Computed values

formula & symmetry & system & functional & remark & result \\
\hline
gaseous Fe(NO)2 & - & name: dinitrosyliron & ωB97M-V//ωB97X-D3(BJ) & not checked against measurements; spin-contaminated & vertical ionization energy 8.49 eV; adiabatic electron affinity 1.75 eV; anion vertical detachment energy 1.80 eV \\
oxygen vacancy in amorphous In–Ga–Sn–O (In:Ga:Sn = 1:1:1) & - & averaged across sites & HSE06 (relaxed in HSE06) + transition-state theory with r2SCAN prefactors & a learned potential made the glass; not checked against measurements & log10 of the lowest-barrier hop's rate per second (charge +2, the vacancy moves, at 100 °C) 2.6; log10 of the lowest-barrier hop's rate per second (charge +2, the vacancy moves, at 250 °C) 5.6; log10 of the lowest-barrier hop's rate per second (charge +2, the vacancy moves, at 400 °C) 7.2 \\
an extra H atom in amorphous W4N & - & in one cell, at the most stable site, with nearby atoms W 1.87, W 1.87, W 1.94 Å away & r2SCAN & a learned potential made the glass & vibrational frequency of H in the fixed host (lowest of three modes) 590 cm⁻¹; vibrational frequency of H in the fixed host (middle of three modes) 1299 cm⁻¹; vibrational frequency of H in the fixed host (highest of three modes) 1524 cm⁻¹ \\
the aqueous cleavage of the Ge-O bond of Ge(OH)3-OSiH3 (a cluster model of SiGe's oxide) by OH⁻ & - & 6 further explicit waters, etchant at 1 mol/L, associative path & LC-ωPBE-D3(BJ)/SMD//B3LYP-D4 & this method missed its lab check; the change with temperature is unreliable & log10 of the Eyring rate per bond in s⁻¹ (80 °C, 1 mol/L of etchant) 8.0 \\
rutile TiO$_2$ & - & $\mathrm{As_{O}}$ & HSE06 & this charge state isn't settled & distance from the As atom to its nearest neighbour, O (charge +7) 1.66 Å; displacement of the As atom from the lattice site (charge +7) 1.69 Å \\
IrCl(CO)$_3$ + SiH$_2$Cl$_2$ → Ir(SiHCl$_2$)(CO)$_3$ + HCl silylation transition state in the gas phase & - & singlet channel, step 2 out of 2 & ωB97X-D3(BJ) & - & magnitude of the imaginary frequency 594 cm-1; Ir-H distance (additional bond between the two reactants) 1.83 Å; Ir-H Mayer bond order (additional bond between the two reactants) 0.30; total Hirshfeld charge on the first reactant's atoms 0.04 e \\
WO$_3$ & P2$_1$/c, no. 14 & $\mathrm{Pt_{W}}$ & r2SCAN & this charge state isn't settled & distance from the Pt atom to its nearest neighbour, O (charge +4) 1.83 Å; displacement of the Pt atom from the lattice site (charge +4) 0.43 Å; distance from the Pt atom to its nearest neighbour, O (charge +1) 1.83 Å; displacement of the Pt atom from the lattice site (charge +1) 0.19 Å; distance from the Pt atom to its nearest neighbour, O (charge 0) 1.82 Å; displacement of the Pt atom from the lattice site (charge 0) 0.20 Å \\
TiAl3 & I4/mmm & D022 structure, in tension along [001], other stresses relaxed & r2SCAN & past the first instability in r2SCAN & stiffness of the softest long-wavelength acoustic wave (at 22.5% tensile strain) -3.0 GPa \\
a-InGaZnO$_4$ (low density, 5.53 g/cc) & - & O atom (of a hydroxyl; neighbours Ga at 1.90 Å (which has 5 O), Zn at 2.10 Å (4 O), Zn at 2.13 Å (4 O); H at 0.993 Å; 0.99 Å from the defect) at interstitial H (charge +1; as a hydroxyl; nearest metals Ga at 2.3 Å, Zn at 2.4 Å, Zn at 2.5 Å, Zn at 2.5 Å and Ga at 2.9 Å) & r2SCAN & not checked against measurements; a learned potential made the glass; without the cell's charged background, about 0.2 eV higher per unit of positive charge; with the core hole its sign may differ & initial-state O 1s binding-energy shift (relative to its element's mean in the defect-free film) 0.98 eV; initial-state O 1s binding-energy shift (relative to the same atom without the defect) 1.45 eV \\
MgAl$_2$O$_4$ spinel & Fd$\bar{3}$m, no. 227 & vanadium at the aluminum position & HSE06 & less sure for a partly filled d or f shell; the host's gap may be too narrow; this method missed its lab check & transition level above valence band (+2/+1) 1.00 eV; transition level below conduction band (+2/+1) 6.18 eV; transition level above valence band (+1/0) 2.73 eV; transition level below conduction band (+1/0) 4.45 eV; transition level above valence band (0/-1) 5.07 eV; transition level below conduction band (0/-1) 2.11 eV \\
ordered Ga$_{0.5}$Al$_{0.5}$Sb & P$\bar{4}$m2, no. 115 & $\mathrm{Mo_{Ga}}$, ordered alloy & r2SCAN+rVV10 & - & distance from the Mo atom to its nearest neighbour, Sb (charge +1) 2.68 Å; displacement of the Mo atom from the lattice site (charge +1) 0.07 Å \\
Mo at the coincidence-site-lattice interface Cu(111)/bcc Ta(110) & - & one impurity atom per 0.78 nm², near-coincidence match of 14:10 surface cells, in-plane rotation 10.2°, misfit accommodated by straining the tantalum 3.1% and -2.7% & r2SCAN & not checked against measurements; an idealized interface, with no sites tried inside the Ta & segregation energy from a substitutional site in bulk Cu (negative if bound) (most stable site) -1.19 eV \\